4H-SiC (space group P63mc), Zn on C's site, on the 2b site with 4 Si neighbours at a mean 1.88 Å | HSE06 | d_min(Zn–C), q = +4: 2.13 Å | displacement of Zn from the lattice site in charge state +4: 1.32 Å | d_min(Zn–Si), q = +3: 2.23 Å | displacement of Zn from the lattice site in charge state +3: 0.14 Å | d_min(Zn–Si), q = +2: 2.22 Å | displacement of Zn from the lattice site in charge state +2: 0.10 Å